## clean amorphous HfO2, reaction Hf(NMe2)4 → Hf(NMe2)3* + NMe2* (Hf(NMe2)4 = tetrakis(dimethylamido)hafnium) at a full inhibitor layer of aniline (bound by aniline → C6H6N* + H*; 1.7 per nm²), less one molecule per cell,, 1.19 nm² supercell, gas pressure 10 Pa
transition-state theory on r²SCAN+rVV10 results
remark: not checked against measurements; from a constrained structure, not a true saddle; one patch of a glass that a learned potential made; the constraint may raise the top; the reference layer relaxed to a lower form; with estimated vibrations
Arrhenius activation energy at 250 °C, relative to the adsorbed state: 1.05 eV
log10 of the prefactor of the reaction from the adsorbed state in s⁻¹ at 250 °C: 13.1
log10 k_fwd (k_fwd in s⁻¹, adsorbed reactant) at 250 °C: 3.0
lg of the reactive collision probability at the surface at 250 °C: 0.0

## clean ruthenium (10-10) surface, reaction Hf(NMe2)4 → C8H23HfN4* + H* (by C-H scission; Hf(NMe2)4 = tetrakis(dimethylamido)hafnium), 0.92 nm² supercell, gas pressure 10 Pa
transition-state theory on rev-vdW-DF2//r²SCAN+rVV10 results
remark: this method missed its lab check on sticking probabilities; crowded by its periodic images; its electronic state is in doubt; r2SCAN+rVV10's magnetism here may be an artefact
Arrhenius activation energy at 250 °C, relative to the adsorbed state: 0.18 eV
log10 k_fwd (k_fwd in s⁻¹, adsorbed reactant) at 250 °C: 11.3
lg(k_rev/s⁻¹), T = 250 °C: 5.8
lg of the reactive collision probability at the surface at 250 °C: 0.0

## uncovered cubic TaN(100) in a distorted form, reaction HfCpCl3 → C5H4Cl3Hf* + H* (by C-H scission, on the surface's metal atoms; HfCpCl3 = trichloro(cyclopentadienyl)hafnium), 1.54 nm² supercell, gas pressure 10 Pa
transition-state theory on rev-vdW-DF2//r²SCAN+rVV10 results
remark: this method missed its lab check on sticking probabilities; its electronic state is in doubt; the ideal slab's distortion is peculiar to this cell; with estimated vibrations
Arrhenius activation energy at 250 °C, relative to the adsorbed state: 0.95 eV
log10 k_fwd (k_fwd in s⁻¹, adsorbed reactant) at 250 °C: 3.4

## bare (100) face of TiN, reaction [CH3O3S]* + Mo(CO)6 → [CH3O3S]Mo(CO)5* + CO at a full inhibitor layer of methanesulfonic acid (bound by MeSO3H → CH3SO3* + ½ H2; 5.6 per nm²), 1.78 nm² supercell, gas pressure 10 Pa
transition-state theory on optB88-vdW//r²SCAN+rVV10 results
remark: not checked against measurements; with estimated vibrations
Arrhenius activation energy at 250 °C, relative to the adsorbed state: 1.36 eV
log10 k_fwd (k_fwd in s⁻¹, adsorbed reactant) at 250 °C: -2.5
lg(k_rev/s⁻¹), T = 250 °C: 9.5
lg of the reactive collision probability at the surface at 250 °C: -15.5

## OH-terminated amorphous Al2O3 (7.2 OH nm⁻²), reaction O-H* + GaCl3 → O-GaCl2* + HCl at a full inhibitor layer of aniline (bound by aniline + OH* → C6H6N* + H2O; 4.5 per nm²), less one molecule per cell,, 1.11 nm² supercell, gas pressure 10 Pa
transition-state theory on HSE06-D3(BJ)//r²SCAN+rVV10 results
remark: not checked against measurements; one patch of a glass that a learned potential made; the slab has a lower form; with estimated vibrations
Arrhenius activation energy at 250 °C, relative to the adsorbed state: 0.81 eV
log10 k_fwd (k_fwd in s⁻¹, adsorbed reactant) at 250 °C: 5.3
lg(k_rev/s⁻¹), T = 250 °C: 8.6
Arrhenius desorption energy E_des of the gaseous product, T = 250 °C: 0.34 eV
log10[k_des(product) (s⁻¹)] at 250 °C: 11.6
lg of the reactive collision probability at the surface at 250 °C: -1.2

## Cu(100), with half a layer of Cl in fourfold hollows (c(2×2)), reaction Mo(CO)6 → Mo(CO)5* + CO* (and then CO leaves to the gas), 1.01 nm² cell, gas at 10 Pa
transition-state theory on optB88-vdW//r²SCAN+rVV10 results
remark: r2SCAN+rVV10 missed its lab check on sticking probabilities
Arrhenius activation energy at 250 °C, relative to the adsorbed state: 1.37 eV
log10 k_fwd (k_fwd in s⁻¹, adsorbed reactant) at 250 °C: 0.1
lg(k_rev/s⁻¹), T = 250 °C: 6.0
lg of the reactive collision probability at the surface at 250 °C: -12.8

## a-Si2N2O with NH2, OH and NH surface densities of 1.7, 3.4 and 3.4 nm⁻², reaction Ru(dmbd)(CO)3 → Ru(dmbd)(CO)2* + CO (Ru(dmbd)(CO)3 = tricarbonyl(2,3-dimethylbutadiene)ruthenium), 1.18 nm² supercell, gas pressure 10 Pa
transition-state theory on r²SCAN+rVV10 results
remark: this method missed its lab check on sticking probabilities; its edge-sharing tetrahedra may be unusually reactive; one patch of a glass that a learned potential made; the slab has a lower form
Arrhenius activation energy at 250 °C, relative to the adsorbed state: 1.66 eV
log10 of the prefactor of the reaction from the adsorbed state in s⁻¹ at 250 °C: 13.2
log10 k_fwd (k_fwd in s⁻¹, adsorbed reactant) at 250 °C: -2.8
lg(k_rev/s⁻¹), T = 250 °C: 10.2
lg of the reactive collision probability at the surface at 250 °C: -14.5

## clean tungsten (110) surface, reaction Zr(NMe2)4 → C8H23N4Zr* + H* (by C-H scission; Zr(NMe2)4 = tetrakis(dimethylamido)zirconium) at a full inhibitor layer of butanethiol (bound by BuSH → C4H9S* + ½ H2; 6.1 per nm²), less one molecule per cell,, 1.48 nm² supercell, gas pressure 10 Pa
transition-state theory on rev-vdW-DF2//r²SCAN+rVV10 results
remark: not checked against measurements; from a constrained structure, not a true saddle; the reference layer relaxed to a lower form; with estimated vibrations
Arrhenius activation energy at 250 °C, relative to the adsorbed state: 4.20 eV
log10 k_fwd (k_fwd in s⁻¹, adsorbed reactant) at 250 °C: -32.5
lg of the reactive collision probability at the surface at 250 °C: -46.9

## methyl-functionalized amorphous SiO2 (model of SiOCH) with 2.8 Si-CH3/nm² and 1.4 OH/nm², reaction O-H* + AlHMe2 → O-AlMe2* + H2 (AlHMe2 = hydridodimethylaluminium) at a full inhibitor layer of (dimethylamino)trimethylsilane (bound by SiMe3(NMe2) + H* → SiC3H9* + C2H7N; 0.7 per nm²), 1.45 nm² supercell, gas pressure 10 Pa
transition-state theory on r²SCAN+rVV10 results
remark: not checked against measurements; one patch of a glass that a learned potential made; the slab may have a lower form; with estimated vibrations
Arrhenius activation energy at 250 °C, relative to the adsorbed state: 1.16 eV
log10 of the prefactor of the reaction from the adsorbed state in s⁻¹ at 250 °C: 13.2
log10 k_fwd (k_fwd in s⁻¹, adsorbed reactant) at 250 °C: 2.0
lg(k_rev/s⁻¹), T = 250 °C: -3.5
lg of the reactive collision probability at the surface at 250 °C: -8.9

## Si(110), with one H on each top Si atom, reaction Si-H* + Si3H8 → Si-SiH3* + SiH3(SiH3), 1.25 nm² cell, gas at 10 Pa
transition-state theory on HSE06-D3(BJ)//r²SCAN+rVV10 results
remark: r2SCAN+rVV10 missed its lab check on sticking probabilities
Arrhenius activation energy at 250 °C, relative to the adsorbed state: 2.31 eV
log10 k_fwd (k_fwd in s⁻¹, adsorbed reactant) at 250 °C: -10.6
lg(k_rev/s⁻¹), T = 250 °C: -11.2
lg of the reactive collision probability at the surface at 250 °C: -23.1

## model native oxide of Mo: a-MoO3, 4.1 OH nm⁻², reaction O-H* + MoO2Cl2 → O-MoO2Cl* + HCl at a full inhibitor layer of acetic acid (bound by AcOH + OH* → C2H3O2* + H2O; 4.1 per nm²), less one molecule per cell,, 1.46 nm² supercell, gas pressure 10 Pa
transition-state theory on ωB97M-V//r²SCAN+rVV10 results
remark: not checked against measurements; a structure isn't fully relaxed; from a constrained structure, not a true saddle; one patch of a glass that a learned potential made; the reference layer relaxed to a lower form; with estimated vibrations
Arrhenius activation energy at 400 °C, relative to the adsorbed state: 0.44 eV
log10 k_fwd (k_fwd in s⁻¹, adsorbed reactant) at 400 °C: 9.9
lg of the reactive collision probability at the surface at 400 °C: -3.6

## β-Si3N4(0001) with 6.0 OH and 6.0 NH per nm², carrying the product of Ru(chd)(CO)3 → Ru(chd)(CO)2* + CO, reaction Ru(chd)(CO)2* + H2 → Ru(chd)(CO)2(H2) (which leaves the surface), 1.50 nm² cell, gas at 10 Pa
transition-state theory on rev-vdW-DF2//r²SCAN+rVV10 results
remark: not checked against measurements; the reference surface relaxed to a lower form; the slab has a lower form
Arrhenius activation energy at 250 °C, relative to the adsorbed state: 0.43 eV
log10 k_fwd (k_fwd in s⁻¹, adsorbed reactant) at 250 °C: 8.2
lg(k_rev/s⁻¹), T = 250 °C: 8.8
lg of the reactive collision probability at the surface at 250 °C: -4.9

## clean molybdenum (110) surface, reaction CoCp(CO)2 → C7H4CoO2* + H* (by C-H scission; CoCp(CO)2 = dicarbonyl(cyclopentadienyl)cobalt), 1.12 nm² supercell, gas pressure 10 Pa
transition-state theory on optB88-vdW//r²SCAN+rVV10 results
remark: r2SCAN+rVV10 missed its lab check on sticking probabilities; a structure isn't fully relaxed; the adsorbed molecule has a nearly broken bond; with estimated vibrations
Arrhenius activation energy at 250 °C, relative to the adsorbed state: 0.73 eV
log10 k_fwd (k_fwd in s⁻¹, adsorbed reactant) at 250 °C: 6.3